hcp Rh, 4 GPa; DFT (LDA); ρλ product along [001] 2.599 10⁻¹⁶ Ω m²
SrCu3Zn2 (space group P6/mmm), on the lattice of SrRh3Zn2; DFT-PBEsol; ρλ product along [001] 7.168 10⁻¹⁶ Ω m²
trigonal LaCaSi4 (space group P-3m1), lattice parameters set to SrCaSi4 values; DFT-r2SCAN; ρλ product along [001] 39.61 10⁻¹⁶ Ω m²
Y3GaN (space group Pm-3m), +1.6% uniaxial strain along [001]; DFT-r2SCAN; ρλ product along [001] 21.75 10⁻¹⁶ Ω m²; E_strained − E_unstrained 3.062 meV atom⁻¹; uniaxial tensile stress (negative in compression) 2.806 GPa
Sr3CaCu2 (space group P4/mmm); DFT-r2SCAN; ρλ product along [001] 17.73 10⁻¹⁶ Ω m²
CoAl (space group P4/mmm); DFT-r2SCAN; ρλ product along [001] 18.77 10⁻¹⁶ Ω m²
tetragonal TaTiSi2As2 (space group P4mm); DFT-r2SCAN; ρλ product along [001] 56.27 10⁻¹⁶ Ω m²
CaCu2Au3 (space group P6/mmm), on the lattice of CaCu2Zn3; DFT-r2SCAN; ρλ product along [001] 8.039 10⁻¹⁶ Ω m²